Q: What does DFT-r2SCAN give for a (11-20)-oriented CoCu<sub>2</sub>Al<sub>3</sub> surface [P3m1, No. 156] (8.2 Å thick film)?
A: The surface energy γ is 1.5 J/m^2.

Task: estimate the DFT-r2SCAN result for a (11-20)-oriented HgIn<sub>4</sub>P<sub>4</sub>S surface [R3m, No. 160] (4.2 Å thick film).
Answer: surface energy γ 0.5 J/m^2

Task: estimate the DFT-HSE06 result for a (100)-oriented AgCu<sub>9</sub> surface [C2/m, No. 12] (12.1 Å thick film) (remark: doubtful: it includes the strain energy of another functional's geometry).
Answer: surface energy γ 1.5 J/m^2

Q: What does DFT-PBEsol give for a (010)-oriented In<sub>5</sub>N<sub>2</sub>P<sub>3</sub> surface [Cm, No. 8] (7.8 Å thick film)?
A: The surface energy γ is 0.7 J/m^2.